Simulation summary

Crystal & System & Method & Remark & Neon partial charge from Bader analysis [e] & max. glass-atom displacement [angstrom] & Strain energy of the glass network [eV] & Residual strain energy E$_{strain}$ after removing the gas [eV] \\
\hline
a-SnO$_2$ & one Ne atom, at one cell's lowest site, centred 1.49 Å from the nearest atom of the undisturbed glass, closest contact Ne to O 2.38 Å, at rest & r²SCAN+rVV10 & a learned potential made the glass; bonds of the glass change & -0.05 & 0.93 & 0.18 & 0.04 \\